{"compound": "Ni4Pt2In2N", "space_group": "P4/mmm, tetragonal", "method": "r2SCAN", "ρ [g/cm^3]": 12.27, "formation energy ΔE_cp relative to the most competing phases [meV atom⁻¹]": 62, "E_coh per atom [eV/atom]": 4.61, "density of states at the Fermi energy [per eV per atom]": 0.54}
{"compound": "Pr2Ni17", "space_group": "P63/mmc", "method": "r2SCAN", "ρ [g/cm^3]": 8.84, "formation energy ΔE_cp relative to the most competing phases [meV atom⁻¹]": 17, "density of states at the Fermi energy [per eV per atom]": 0.96}
{"compound": "Cu17AlP9", "space_group": "I-4m2, tetragonal", "method": "r2SCAN", "ρ [g/cm^3]": 6.25, "formation energy ΔE_cp relative to the most competing phases [meV atom⁻¹]": 20, "E_coh per atom [eV/atom]": 3.86, "density of states at the Fermi energy [per eV per atom]": 0.37}
{"compound": "TmCo2Si2", "space_group": "I4/mmm, tetragonal", "method": "r2SCAN", "ρ [g/cm^3]": 8.11, "formation energy ΔE_cp relative to the most competing phases [meV atom⁻¹]": -93, "density of states at the Fermi energy [per eV per atom]": 0.40}
{"compound": "MnNi3Al4", "space_group": "Cmmm, orthorhombic", "method": "r2SCAN", "ρ [g/cm^3]": 5.73, "formation energy ΔE_cp relative to the most competing phases [meV atom⁻¹]": 41, "E_coh per atom [eV/atom]": 4.49, "density of states at the Fermi energy [per eV per atom]": 0.44}
{"compound": "PbO2", "space_group": "Pbca, orthorhombic", "method": "r2SCAN", "ρ [g/cm^3]": 9.94, "formation energy ΔE_cp relative to the most competing phases [meV atom⁻¹]": 38, "E_coh per atom [eV/atom]": 3.76, "density of states at the Fermi energy [per eV per atom]": 0.03, "experiment": "PbO2 (P42/mnm): cohesive energy = 970.7 kJ/mol (298 K); PbO2 (phase not stated): density = 9375 kg/m³ (tetragonal)"}
{"compound": "RaHf3V8O24", "space_group": "P-1, triclinic", "method": "HSE06", "ρ [g/cm^3]": 4.98, "formation energy ΔE_cp relative to the most competing phases [meV atom⁻¹]": 64}
{"compound": "Cs2PdS", "space_group": "P6_3/mmc, hexagonal", "method": "r2SCAN", "ρ [g/cm^3]": 4.75, "E_coh per atom [eV/atom]": 2.82}